First-principles data

HfZrNi2GaSb (Fdd2) by HSE06 => density 9.065 g/cm^3, average distance from each atom to its closest neighbor 2.546 Å, lattice parameter a 8.433 Å, lattice parameter b 8.438 Å, length of lattice vector c 11.91 Å, mean bond length at the Zr site for 10-fold coordination 2.826 Å